Computed values

At the hybrid DFT (HSE06) level, Pd replacing Ga in GaP (charge 0, spin 3/2, about Td symmetry, nucleus: P with 1 Pd at 2.36 Å and 3 Ga at 2.36 Å, 2.36 Å from the atom with the most spin, mean of 4 alike) (remark: the ground state is unsure; the isotropic part lacks core polarization) shows a ³¹P Fermi contact hyperfine constant of 88.4 MHz and a dipolar ³¹P hyperfine coupling T (A∥ = A_iso + 2T) of 30.9 MHz.